Crystal; Space group; System; Theory; Remark; Result
reaction Ir(PF3)* → Ir* + PF3* on Si-terminated IrSi(011) (axes b < a < c) precovered with 10.2 P per nm²; -; supercell area of 1.57 nm²; harmonic transition-state theory on r²SCAN+rVV10//rev-vdW-DF2; the same calculation in rev-vdW-DF2 missed its lab check on clean surfaces' barriers; "log10 of the forward rate constant in s⁻¹ at 200 °C -6.7; log10 of the forward rate constant in s⁻¹ at 300 °C -3.1; log10 of the forward rate constant in s⁻¹ at 400 °C -0.6"
chlorinated monoclinic HfO2(-111), with 9.2 Cl per nm²; -; ligand transfer Cl* + Si(CH3)3(NMe2) → NMe2* + SiCl(CH3)3, which hands NMe2 to a top Hf atom (originally bonded to 4 O and 3 Cl), 1.31 nm² cell; r²SCAN+rVV10; "this method missed its lab check on barriers; a far lower form of the product probably exists; a higher saddle may lie on the way; includes the strain of a crowded layer"; barrier for the reverse step, starting from the adsorbed products 1.23 eV
baddeleyite (ZrO2); -; lithium substitutional on zirconium (LiZr), charge -2, spin 1/2, about C1 symmetry, nucleus: Zr with 7 O at 2.05 to 2.27 Å, 4.77 Å from the atom with the most spin; HSE06; "this charge is never the stable one; the isotropic part is numerically unsure by about 3 MHz; the isotropic part lacks core polarization"; ⁹¹Zr Fermi contact term A_iso -1.12 MHz
Mo(CH2CHCH2)Cp(CO)2 adsorbed on Mo(321) precovered with 10.8 H per nm²; -; supercell area of 1.67 nm²; rev-vdW-DF2; "this method missed its lab check on clean surfaces; an adsorbate's ring lies on the surface, and has nearly left its metal"; adsorption energy (negative values indicate binding) -3.06 eV
AlN; No. 186; (10-10) cleavage with Se replacing N atoms at the fracture plane, wurtzite phase, Se areal density 1.62 nm⁻², i.e. 1 per 4 in-plane primitive cells, no net charge, cleavage between atomic layers separated by 1.79 Å, mixed Al/N termination on each side; r²SCAN; -; unrelaxed cleavage energy at full separation 4.965 J m⁻²
amorphous In-Ga-Zn oxide (In:Ga:Zn = 2:3:1); -; "In atom (bonded to 5 O; to 6 O without the defect; 2.54 Å from the defect) at an O vacancy (charge +2; the missing O was bonded to 3 In and 1 Ga; nearest metals In at 2.4 Å, In at 2.4 Å, In at 2.5 Å, Ga at 2.6 Å and Ga at 2.6 Å)"; r²SCAN; "not checked against measurements; a learned potential made the glass; includes a lasting rearrangement of the glass; without the cell's charged background, about 0.2 eV higher per unit of positive charge; with the core hole its sign may differ"; "initial-state In 1s core-level shift (CLS) from the mean In binding energy in the defect-free film 0.43 eV; In 1s BE shift (initial state only, same atom, defective minus pristine) 0.34 eV"
Li_i in amorphous Ti47N33O20; -; largest-void insertion with ionic relaxation, mean of the per-site values; r²SCAN; a learned potential made the glass; "Bader charge of Li at rest 0.87 e; volume enclosed by the zero-flux surfaces around Li at its equilibrium site 2.9 Å3; on-site magnetic moment of lithium in its relaxed configuration 0 μ_B; relaxed NN distance around Li 1.90 Å"
α-cristobalite SiO2(101) with a single-silanol surface concentration of 4.9 × 10¹⁴ cm⁻²; -; "reaction O-SiH2(NHtBu)* + N2O → O-SiH(NHtBu)(OH)* + N2 (oxidant's insertion; following O-H* + SiH2(NHtBu)2 → O-SiH2(NHtBu)* + tBuNH2; the grafted Si is bonded to one O of the surface), cell area 1.63 nm²"; transition-state theory on rev-vdW-DF2//r²SCAN+rVV10; "not checked against measurements; a lower path may exist"; "log10 of the rate constant (s⁻¹) for reaction from the adsorbed state at 300 °C -2.8; log10 of the rate constant (s⁻¹) for reaction from the adsorbed state at 400 °C -0.4"
β-Si3N4(0001) with 6.0 NH2 and 6.0 NH per nm²; -; band of the C-H stretch of CH bonded to two C and Ru (5 modes per cell) at the reacting site after the step N-H* + RuCp2 → N-Ru(C5H5)* + CpH, 1.5 nm² cell; rev-vdW-DF2; "not checked against measurements; the product may have lower forms"; per-cell infrared absorption intensity for light polarized normal to the surface 5.4 km/mol
ligand-exchange pathway from PtCl2(CO)2 + Ga(CH3)3 to Pt(CH3)Cl(CO)2 + Ga(CH3)2Cl in the gas phase; -; -; ωB97X-D3(BJ); -; "molar reaction entropy ΔrS at T = 298 K and p = 1 bar 9.3 J/(mol K); vibrational zero-point term in ΔrH 4.4 kJ/mol"
an O vacancy with added NH near the interface of monoclinic HfO2(001) on amorphous SiO2; -; 2.0 Å into the amorphous SiO2 from interface 1; r²SCAN; "one site in one model; the same calculation in HSE06 missed its lab check"; "CTL (+3/+1) relative to the m-HfO2 VBM 1.01 eV; CTL (+1/0) relative to the m-HfO2 VBM 1.15 eV"
surface reaction Rh(CH2CHCH2)3_ads → Rh(CH2CHCH2)2(CH2CHCH)_ads + H_ads on Rh(211) with 7.9 × 10¹⁴ cm⁻² of preadsorbed NH; -; supercell area of 1.78 nm²; RPBE//rev-vdW-DF2; "the layer rearranges into a higher form than its reference, and a lower one may exist; the barrier may be too low, as DFT didn't follow the whole path; it binds differently on the clean surface"; ETS(covered) − ETS(clean), both relative to the gas phase 3.46 eV
reaction Co(iPr-dad)2(g) + 2 SiCl4(g) + 2 H2(g) → CoSi2(s) + 6 C2H4(g) + 4 HCN(g) + 8 HCl(g); -; iPr-dad: 1,4-diisopropyl-1,4-diazabutadiene; r²SCAN+rVV10//rev-vdW-DF2; this method missed its lab check, putting depositions too far uphill; "reaction energy from total electronic energies 17.20 eV; ΔG_rxn (200 °C, each gas at 1 bar) 6.04 eV; ΔG_rxn (300 °C, each gas at 1 bar) 3.97 eV; ΔG_rxn (400 °C, each gas at 1 bar) 1.92 eV"
amorphous indium-gallium oxide (3:1 In:Ga); -; "O atom (bonded to 4 In; to 3 In and 1 Ga without the defect; 2.51 Å from the defect) at interstitial H (charge -1; as a hydroxyl; nearest metals In at 2.5 Å, In at 2.5 Å, In at 2.6 Å, In at 2.8 Å and In at 3.2 Å)"; LAK on r²SCAN geometries; "such values missed their lab check; a learned potential made the glass; metals trap two of the electrons, and in HSE06 such forms are almost never as stable as charge +1; includes a lasting rearrangement of the glass"; ¹⁷O quadrupole coupling C_Q (eQV_zz/h) 1.70 MHz
CH3NC(CH3)NCH2 adsorbed on Al-terminated NiAl(100); -; -; detailed balance with unit sticking on RPBE//rev-vdW-DF2; the same calculation in rev-vdW-DF2 missed its lab check on binding energies; "desorption rate constant at 200 °C, log10(k/s⁻¹) -11.4; desorption rate constant at 300 °C, log10(k/s⁻¹) -6.0; desorption rate constant at 400 °C, log10(k/s⁻¹) -2.2"
Sr-Si co-doped wurtzite AlN with 8.33% Sr and 8.33% Si on the cation sites; -; stress-free, one Al40Sr4Si4N48 SQS, most favourable unconstrained ferroelectric reversal path identified in a cell of 48 f.u.; HSE06 on r²SCAN+rVV10 geometries; not checked against measurements; ferroelectric switching barrier 76.0 meV per formula unit
intermediate of the gas-phase ligand exchange NiCp(NO) + Al(CH3)3 → Ni(CH3)(NO) + Al(CH3)2Cp; -; singlet, with both the reactant and the product bonds; ωB97X-D3(BJ); spin-contaminated; "nickel–carbon distance for the bond that the reaction cleaves 2.20 Å; nickel-carbon bond order from Mayer analysis for the bond that the reaction breaks 1.46; aluminum–carbon distance for the bond that the reaction cleaves 2.06 Å; aluminum-carbon bond order from Mayer analysis for the bond that the reaction breaks 0.70; Ni–C separation for the bond created by the reaction 2.18 Å; Mayer bond index of the Ni-C bond that the reaction creates 0.43"
Pr-doped polar orthorhombic HfO2 (Pca2₁) with Pr on 6.25% of cation sites and charge-compensating vacancies on 1.56% of O sites; -; zero external stress, one special quasi-random Hf30Pr2O63 cell, domain-wall-free switching with interchange of the spacer and polar layers; PBEsol; "not checked against measurements; another path to the same state is lower"; ferroelectric switching barrier 83.1 meV per formula unit
reaction Sc(MeCp)3(g) + SiH4(g) → ScSi(s) + 3 cyclo[C(CH2)CHCHCHCH](g) + 7/2 H2(g); -; -; r²SCAN+rVV10//rev-vdW-DF2; this method missed its lab check, putting depositions too far uphill; "reaction energy from total electronic energies 6.11 eV; ΔG_rxn (200 °C, each gas at 1 bar) 2.65 eV; ΔG_rxn (300 °C, each gas at 1 bar) 2.05 eV; ΔG_rxn (400 °C, each gas at 1 bar) 1.44 eV"
HCN(ads) → CH(ads) + N(ads) on NbSi2(10-12) (Si termination, Cl precoverage 3.9 nm⁻²); -; supercell area of 1.53 nm²; r²SCAN+rVV10//rev-vdW-DF2; not checked against measurements; reaction energy for separately adsorbed reactants and products -1.28 eV
amorphous InGa3Zn2O8 with an amorphous HfO2 overlayer; -; "Ga atom (bonded to 3 O at 1.81 to 1.91 Å and 1 Ga at 2.44 Å; 2.2 Å from the defect's centre; 6.6 Å into the amorphous InGa3Zn2O8 from the other interface) at an O vacancy with added 2 H (charge +2; 5.9 Å into the amorphous InGa3Zn2O8 from the interface) in a stack"; PBEsol ΔSCF on HSE06 geometries; "atoms' shifts narrowly missed their lab check; one small model of the interface; includes a wider rearrangement of the stack; atoms move off their sites; the passivant doesn't stay bonded at the defect"; "ΔBE (Ga 2p, same atom, with defect minus without) -0.21 eV; Ga 2p ΔBE, initial-state part (with defect minus without, same atom) 0.33 eV; final-state component of the Ga 2p CLS vs. the same atom in the defect-free cell -0.54 eV"
amorphous In-Ga-Zn-O (In:Ga:Zn = 3:1:1); -; "In atom (bonded to 6 O; 3.39 Å from the defect) at interstitial H (charge -1; as H on metal; nearest metals Zn at 1.7 Å, In at 1.8 Å, Zn at 2.8 Å, Ga at 3.1 Å and In at 3.2 Å)"; r²SCAN; "such values missed their lab check, which had only other elements; a learned potential made the glass; usually not the lowest form at this charge"; "C_Q(¹¹⁵In) -165 MHz; quadrupole asymmetry parameter η 0.61"
B/P co-doped amorphous silica (3 B and 2 P per 14 Si, Si28B6P4O75 supercell); -; reaction Si-O + HBr → Si-Br + H-O of one molecule with one Si-O bond, for one representative 1.61 Å Si–O bond, attacked Si coordinated by 4 O, leaving O by 2 Si, Si–O–Si angle 150°; r²SCAN+rVV10; "barely checked against measurements; the glass is a bond-switching model; probably about 0.2 eV too low, to judge by coupled cluster on molecules"; "TS energy (relative to the isolated molecule and bare glass) 1.72 eV; barrier to reaction from the molecule's energetically most favourable state beside the bond 2.10 eV"
Ni3Si; No. 221; titanium diffusing by the vacancy mechanism, substitutional on the Ni site, paired with V_Ni; r²SCAN; -; "q_Bader(Ti) at the transition state 1.42 e; transition-state titanium magnetic moment 0 μ_B; V_rel (saddle point) 5.3 Å3; d_min(Ti-Ni) at the TS 2.41 Å; d_min(Ti-Si) at the TS 2.57 Å"
an extra Ag atom in amorphous La2O3; -; charge -1, mean over cells' lowest sites; r²SCAN; a learned potential made the glass; "Bader effective charge of Ag, positive for electron loss -0.57 e; M_tot 0.0 μ_B"
Si2N2O; Cmc21; Cr on Si's site, net spin 1 μB at charge +1 and 2 μB at charge 0; HSE06; -; "ε(+1/0) − Ev 0.77 eV; donor ionization energy (+1/0) 5.82 eV"
gaseous SnF4(C2H4); -; name: (ethylene)tetrafluorotin; G0W0@ωB97X-D3(BJ)//ωB97X-D3(BJ); not checked against measurements; "binding energy of occupied level 8 counted down from the HOMO, degenerate levels counted once 17.9 eV; binding energy of occupied level 9 counted down from the HOMO, degenerate levels counted once 19.0 eV; binding energy of occupied level 10 counted down from the HOMO, degenerate levels counted once 21.1 eV; binding energy of occupied level 11 counted down from the HOMO, degenerate levels counted once 26.2 eV; binding energy of occupied level 12 counted down from the HOMO, degenerate levels counted once 36.1 eV; binding energy of occupied level 13 counted down from the HOMO, degenerate levels counted once 36.7 eV"
a free-standing (010) film of 6 cation layers cut from antipolar orthorhombic (Pbca) Hf0.5Zr0.5O2; -; indexed on a 10.0 × 5.2 × 5.1 Å cell, Hf and Zr in alternate planes, with 2 HF taken up on each face per 51 Å² cell; LDA on r²SCAN+rVV10 geometries; "not checked against measurements; the bare film is only metastable"; reaction energy per HF taken up by the bare film (negative if exothermic) -2.858 eV
hydroxylated α-Al2O3 (0001) with a bridging OH density of 15.3 nm⁻²; -; "reaction O-Al(iBu)2* + H2O → O-Al(iBu)(OH)* + isobutane (co-reactant's ligand exchange; following O-H* + Al(iBu)3 → O-Al(iBu)2* + isobutane; the grafted Al is bonded to one O and one OH of the surface), cell area 1.37 nm²"; transition-state theory on r²SCAN+rVV10; this method missed its lab check on barriers; "common logarithm of the reaction rate in s⁻¹ per open site under 1 Torr of reactant gas at 100 °C 1.3; common logarithm of the reaction rate in s⁻¹ per open site under 1 Torr of reactant gas at 200 °C 1.5; common logarithm of the reaction rate in s⁻¹ per open site under 1 Torr of reactant gas at 300 °C 1.6; common logarithm of the reaction rate in s⁻¹ per open site under 1 Torr of reactant gas at 400 °C 1.6; log10 of the rate constant (s⁻¹) for reaction from the adsorbed state at 100 °C 2.5; log10 of the rate constant (s⁻¹) for reaction from the adsorbed state at 200 °C 4.5"
zinc blende AlAs; No. 216; vacancy on the aluminum sublattice (VAl), spin-polarized, total moment 1 μB at charge state -2 and 0 μB at charge state -3; HSE06; -; "ε(−2/−3) − Ev 1.36 eV; Ec − ε(−2/−3) 0.72 eV"
Si vacancy with added 3 H near the interface of nitrided SiO2 on 4H-SiC(11-20); -; Δz = 2.2 Å into 4H-SiC from interface 1; HSE06; "one site in one model; a broken-symmetry spin state; not checked against measurements"; energy released on binding 3 free H atoms at constant charge -1 12.73 eV
4H-SiC; -; complex of a scandium substitutional on silicon and a carbon-on-silicon antisite (ScSi–CSi), 4H polytype, charge 0, spin 1/2, on the hexagonal site of Si and the quasi-cubic site of Si, about Cs symmetry, nucleus: C with 4 Si at 1.88 to 1.89 Å, 2.93 Å from the atom with the most spin; r²SCAN on HSE06 geometries; in a test radical the isotropic part was over 25% off the all-electron value; "A_iso(¹³C) 15.4 MHz; ¹³C anisotropic hyperfine parameter b (A∥ = a + 2b) 4.31 MHz"